{"formula": "reaction Ir(C2H4)2(acac)* → Ir(C2H4)2* + acac* on Ir(111) precovered with 5.0 C2H5 per nm²", "case": "1.61 nm² cell, acac: acetylacetonate", "xc": "RPBE//rev-vdW-DF2", "remark": "the barrier may be too high, as the path starts above the reactants' lowest state; DFT didn't follow the whole path; it binds differently on the clean surface", "difference in gas-referenced transition-state energy between the covered and clean surfaces (covered − clean) [eV]": 5.03}
{"formula": "unsupported 6-cation-layer ZrO2 (010) slab cleaved from the monoclinic P21/c phase", "case": "with 1 × (3 O replaced by 2 N) on each face per 27 Å² cell", "xc": "HSE06 on r2SCAN+rVV10 geometries", "remark": "this method missed its lab check; the k-mesh can miss a band edge", "bulk-referenced ionization potential (average of the two surfaces) [eV]": 6.70}
{"formula": "a-In2O3", "case": "O atom (bonded to 4 In; 2.72 Å from the defect) at an O vacancy (charge 0; the missing O was bonded to 4 In; nearest metals In at 1.8 Å, In at 1.9 Å, In at 2.2 Å, In at 2.9 Å and In at 3.5 Å)", "xc": "DFT-r2SCAN", "remark": "not checked against measurements; a learned potential made the glass; it may ionize in a larger cell; with the core hole its sign may differ", "O 1s XPS binding energy shift (initial-state approximation) referenced to the mean of all O sites in the defect-free film [eV]": 0.36, "ΔEB(O 1s, initial state) with respect to the same site in the defect-free cell [eV]": 0.21}
{"formula": "bulk AlAs (F-43m) in which 1.56% of the aluminum sites are occupied by tin (impurity density 3.4×10²⁰ cm⁻³)", "case": "periodic array of neutral dopants, at the undoped r2SCAN lattice, no spin-orbit coupling", "xc": "TASK on r2SCAN geometries", "remark": "not checked against measurements; one dopant per cell can't show mixed charge states; dopant states pin the Fermi level, so the carrier count is an estimate", "number of free electrons per dopant atom": 0.22}
{"formula": "α-cristobalite SiO2(101) with 4.9 single silanols per nm²", "case": "C atom (in C2H6AlO; bonded to 3 H and Al) of the adsorbed product of the step O-AlMe2* + N2O → O-AlMe(OMe)* + N2 (earlier: AlMe3 monomer binds at O-H and loses Me as CH4), coverage 0.61 per nm²", "xc": "PBEsol ΔSCF on r2SCAN+rVV10 geometries", "remark": "not checked against measurements; the product may have lower forms", "ΔEB(C 1s) relative to gaseous Me3Al (reference C bound to 3 H and Al) [eV]": -0.36}
{"formula": "ligand-exchange equilibrium [Fe(C2H7NO)(H2O)4]²⁺ + C2H7NO ⇌ [Fe(C2H7NO)2(H2O)2]²⁺ + 2 H2O in water", "case": "ligand, in any protonation state: ethanolamine", "xc": "r2SCAN-D4/SMD//B3LYP-D4 with no outer waters", "remark": "the same calculation in ωB97M-V/SMD missed its lab check; the method's mean absolute error on like measurements is 10.1 log units", "log K for binding at 25 °C": 4.6}
{"formula": "HfZrO4", "sg": "Pc", "case": "Ga on Hf's site next to Si on Hf's site, polar orthorhombic phase, Hf and Zr in alternate (001) planes, charge 0, spin 1/2, about C1 symmetry, nucleus: Zr with 7 O at 2.01 to 2.39 Å, 2.39 Å from the atom with the most spin", "xc": "PBEsol on HSE06 geometries", "remark": "a lower, rearranged state exists", "e²qQ/h (⁹¹Zr) [MHz]": -53.5, "spin density integrated over the atom's Voronoi cell [electrons]": -0.003}
{"formula": "Si2CN4", "sg": "Aea2", "case": "Li on Si's site", "xc": "r2SCAN with HSE06 band edges + a polaron self-interaction correction", "remark": "an unsure finite-size correction; such peaks were too low in GaN", "peak photon energy emitted if electron capture by the -2 charge state is radiative [eV]": 1.57}
{"formula": "reaction Al(CH3CH(CH2)CH3)2(acac)* → Al(CH3CH(CH2)CH3)(acac)* + CH3CH(CH2)CH3* on Al/Cu-terminated η2-CuAl(001) (axes b < c < a)", "case": "acac: acetylacetonate", "xc": "optB88-vdW//rev-vdW-DF2", "remark": "the same calculation in rev-vdW-DF2 missed its lab check", "energy barrier for the surface reaction from the adsorbed initial state [eV]": 0.47, "transition-state energy referenced to the vapour-phase reactant [eV]": -2.27}
{"formula": "amorphous multicomponent oxide with In, Ga and Zn cations in a mole ratio of 10:1:1", "case": "In atom (bonded to 5 O; 3.28 Å from the defect) at an O vacancy (charge +2; the missing O was bonded to 2 In and 1 Ga; nearest metals Ga at 1.3 Å, In at 2.4 Å, In at 2.5 Å, Zn at 2.9 Å and In at 3.3 Å)", "xc": "LAK on r2SCAN geometries", "remark": "such values missed their lab check, which had only other elements; a learned potential made the glass; includes a lasting rearrangement of the glass", "¹¹⁵In quadrupolar coupling constant C_Q [MHz]": 241}
{"formula": "pristine (001) facet of C54-type TiSi2", "case": "O atom (in C3CoO3; bonded to C, and to Ti of the surface; O-C 1.23 Å, O-surface Ti 2.11 Å) of reacted Co(CO)3(NO) (split into C3CoO3 (on Si and Ti), N (on Si and Ti) and O (on Si and Ti)), coverage 0.64 per nm²", "xc": "r2SCAN on r2SCAN+rVV10 geometries", "remark": "the thin slab distorts; the surface is metastable, as it has a lower form; other products may be lower", "ground-state QTAIM charge of O [e]": -1.19, "Bader atomic charge q(O) in the core-hole final state, hole charge counted [e]": -0.78, "number of electrons gained by the adsorbate on core-hole formation from Bader analysis, which overestimates the charge transfer": 0.87}
{"formula": "wurtzite GaN", "sg": "P63mc", "case": "B on Ga's site next to Mn on Ga's site, charge 0, C1 symmetry, local vibrational mode: the 6th highest of 9, in a phonon gap", "xc": "DFT-r2SCAN", "remark": "its lab check passed, but had no case like this", "ν_harm [cm⁻¹]": 465, "ω_harm (defect B: ¹¹B → ¹⁰B) [cm⁻¹]": 469}